Simulation summary

the reaction N2H4* → NH2NH* + H* on Ru(0001) precovered with 5.9 CH3 per nm², 1.02 nm² cell | harmonic transition-state theory on rev-vdW-DF2 (remark: this method missed its lab check on clean surfaces' barriers; any barrier to entering the layer is left out) | log10 of the reaction probability per collision from the gas (300 °C, if the layer doesn't block it): 0.0
the reaction HCOOH* → COOH* + H* on Mo(321) precovered with 2.4 (Cp) per nm², 1.67 nm² cell | harmonic transition-state theory on RPBE//rev-vdW-DF2 (remark: the layer has a lower arrangement that the search missed; the barrier may be far too high, as the path may not begin at the reactant's lowest pose; any barrier to entering the layer is left out) | log10 of the reaction probability per collision from the gas (300 °C, if the layer doesn't block it): -5.4
surface reaction Ir(hfac)(CO)2* -> Ir(CF3C(O)CC(CF3)O)(CO)2* + H* over the (111) facet of Ir precovered with 11.2 Al per nm², 1.61 nm² cell, hfac: hexafluoroacetylacetonate | harmonic transition-state theory on r2SCAN+rVV10//rev-vdW-DF2 (remark: the same calculation in rev-vdW-DF2 missed its lab check on clean surfaces' barriers; the surface itself rearranges; the layer rearranges into a higher form than its reference, and a lower one may exist; the search may have missed a lower arrangement of the layer; only an estimate, as no saddle converged; may be too fast, as any rise to the separated fragments isn't counted; further bonds break past the saddle) | log10 of the reaction probability per collision from the gas (300 °C): 0.0